Computed values

Li2AgAsS4 in I-42m, (100) surface, 11.1 Å film; r2SCAN; surface energy 0.51 J/m2
VWGe<sub>4</sub>(110) surface in C2/m, t<sub>film</sub> = 6.1 Å; PBEsol; density of states within about 0.2 eV of the Fermi level 0.563 states/eV per atom
ordered GaAs<sub>0.5</sub>Sb<sub>0.5</sub>(100) surface in P2<sub>1</sub>, t<sub>film</sub> = 11.4 Å; WC; density of states within about 0.2 eV of the Fermi level 0.230 states/eV per atom
monoclinic Y2InGaAl3N7 in Cm, No. 8; r2SCAN (remark: doubtful); hole mass (harmonic mean over directions) 4.878 m_e
FrGaS<sub>2</sub>(001) surface in C2/c, t<sub>film</sub> = 10.9 Å; HSE06; mean distance to the nearest neighbour 2.577 Å; distance between the film's outermost nuclei 10.03 Å; shortest distance between two atoms 2.096 Å
HgGa4As4S in R3m, (11-20) surface, 8.0 Å film; r2SCAN+rVV10 (remark: doubtful: it includes the strain energy of another functional's geometry); surface energy 0.71 J/m2
Ti<sub>2</sub>RuNiSb<sub>2</sub>(110) surface in I-42d, t<sub>film</sub> = 4.2 Å; r2SCAN; ionization energy 4.20 eV
ZrCuGa in P-6m2, Sc<sub>Zr</sub> (site 1 of 2), 1 in every 12 substituted; PBEsol; density of states within about 0.4 eV of the Fermi level 0.505 states/eV per atom
TaO in Pm-3m, Mo substituting for Ta, 1 in 12; HSE06; density of states within about 0.4 eV of the Fermi level 0.179 states/eV per atom; spin polarisation near the Fermi level -4.11 %; net spin moment of the cell 0.974 μB; largest spin moment on one atom 0.767 μB
MnCo2Al in Fm-3m, (110) surface, 4.0 Å film; PBEsol; theoretical band gap 0.00 eV
GaAl4PSb4 in Imm2; PBEsol; mean electron effective mass 0.11 m_e
CaCu9Cd2 in P4/mbm, (100) surface, 12.4 Å film; HISS (remark: doubtful: it includes the strain energy of another functional's geometry); surface energy 1.25 J/m2